DFT results

Task: estimate the r²SCAN result for BaMg₂STe₂ (Imm2, no. 44).
Answer: calculated VBM–CBM gap 1.48 eV

Task: estimate the HSE result for Ce₂MgNi₂ (P4/mbm, no. 127).
Answer: calculated VBM–CBM gap 0.00 eV

Q: What does HISS give for CuMo₂Ru (P4mm, no. 99)?
A: The calculated VBM–CBM gap is 0.00 eV.

Task: estimate the HSE result for Al₂AsGa₃InP₃Sb₂ (P1, no. 1).
Answer: calculated VBM–CBM gap 0.79 eV

Task: estimate the HISS result for BaPt2GeBi (P21/m).
Answer: calculated VBM–CBM gap 0.00 eV

Q: What does GGA-PBEsol give for In₃Pd (Cmcm, no. 63)?
A: The calculated VBM–CBM gap is 0.00 eV.

Q: What does HSE give for a (110) slab of NbPd₂ (about 9 Å thick)?
A: The calculated VBM–CBM gap is 0.00 eV.

Q: What does HSE give for a (10-11) film of Ir3Sn4 (about 7 Å thick)?
A: The calculated VBM–CBM gap is 0.00 eV.

Q: What does r²SCAN give for the (110) CuGaHfSc surface (F4̄3m, no. 216) (9.2 Å film)?
A: The calculated VBM–CBM gap is 0.00 eV.

Task: estimate the HSE12 result for a (11-20) film of KScSe2 (about 14 Å thick (on the ordered crystal's own axes)).
Answer: calculated VBM–CBM gap 2.73 eV

Q: What does HSE give for the (100) Ga₂SnSrZn surface (Imm2, no. 44) (8.9 Å film)?
A: The calculated VBM–CBM gap is 0.00 eV.

Q: What does DFT-LDA give for the (110) CuGaY₂ surface (Fm3̄m, no. 225) (4.9 Å film)?
A: The calculated VBM–CBM gap is 0.00 eV.

Q: What does HSE06@PBE give for a 2D form of ordered SnS₁.₅Se₀.₅ (Cm, no. 8) (2 layers)?
A: The calculated VBM–CBM gap is 1.75 eV.

Q: What does vdW-DF-cx give for Hf7ZrC2N2 (C2)?
A: The calculated VBM–CBM gap is 0.00 eV.

Task: estimate the HISS result for the (100) surface of Ir4Co5 (I4/mmm) (7.7 Å film).
Answer: calculated VBM–CBM gap 0.00 eV

Q: What does r²SCAN give for the (010) ordered ZnS₀.₂Se₀.₄Te₀.₄ surface (Cm, no. 8) (6.1 Å film)?
A: The calculated VBM–CBM gap is 2.24 eV.